First-principles data

amorphous SiO2 with 4.1 OH per nm², reaction O-H* + SiH3(NiPr2) → O-SiH3* + HNiPr2 (SiH3(NiPr2) = (diisopropylamino)silane), 1.45 nm² cell, gas at 10 Pa by transition-state theory on optB88-vdW//r2SCAN+rVV10 (remark: not checked against measurements; one patch of a glass that a learned potential made; the reference surface relaxed to a lower form; the slab has a lower form) => decadic logarithm of the rate constant for release of the gaseous product from the surface in s⁻¹ at 250 °C 13.0